DFT results

GAM predicts that the (11-20) surface of BaCaAs2 (P-6m2) (11.8 Å film) has a work function φ of 2.67 eV.
HISS predicts that a (110)-oriented Ni₄Pt surface (No. 87) (4.0 Å thick film) has a work function φ of 4.25 eV.
r²SCAN+D3(BJ) predicts that a two-dimensional crystal of MoTaS₃Se (No. 8) (1-layer slab) (remark: doubtful) has a work function φ of 5.90 eV.
r²SCAN gives a (100)-oriented In₃Hf₂Mg surface (No. 65) (6.2 Å thick film) a work function φ of 4.12 eV.
PBEsol+SOC predicts that a (110)-oriented Cu₄NiRh surface (No. 123) (3.6 Å thick film) has a work function φ of 4.96 eV.
HISS gives a (111)-oriented L12 Rh₃Ta surface (13.3 Å thick film) a work function φ of 4.80 eV.
GGA-PBEsol gives a (001)-oriented WV₂Si₆ surface (No. 21) (6.4 Å thick film) a work function φ of 4.22 eV.
GGA-PBEsol gives a (101̄0)-oriented Rh₂Cr surface (No. 189) (18.4 Å thick film) a work function φ of 4.91 eV.